[SevenNet-l3i5 (machine-learned potential)] ThTlInF6 in P-6 (remark: doubtful: the cell and its end members may not have kept one structure): E_mix (ref. ThTl₂F₆ and ThIn₂F₆, both P6̄2m) = -2.313 meV/atom